Calculated properties

Q: What does r²SCAN give for AlN (aluminium nitride) [P4₂/mnm, #136] (+1.5% [110] uniaxial strain)?
A: The average Poisson strain is -0.281 %.

Q: What does HSE give for InAlSb2 [R3m] (+0.8% uniaxial strain along [11-20])?
A: The average Poisson strain is -0.201 %.

Q: What does r²SCAN give for ordered Sn₀.₄Si₀.₄Ge₀.₂ [R3m, #160] (-2.4% [0001] uniaxial strain)?
A: The average Poisson strain is 0.461 %.

Task: estimate the r2SCAN+D3(BJ) result for 2H-tungsten(IV) selenide [P6₃/mmc, #194] (-3% [0001] uniaxial strain).
Answer: average Poisson strain 0.179 %

Task: estimate the r²SCAN result for Li₂BaTiO₄ [I4̄2m, #121] (+1.5% [001] uniaxial strain).
Answer: average Poisson strain -0.359 %

Q: What does r²SCAN give for SnGeSi₄ [P3m1, #156] (+0.8% [0001] uniaxial strain)?
A: The average Poisson strain is -0.135 %.

Task: estimate the HSE result for FrYSe₂ [R3̄m, #166] (+1.6% [112̄0] uniaxial strain).
Answer: average Poisson strain -0.385 %

Q: What does r²SCAN give for ScInGaN₃ [P3m1, #156] (-0.75% [0001] uniaxial strain)?
A: The average Poisson strain is 0.143 %.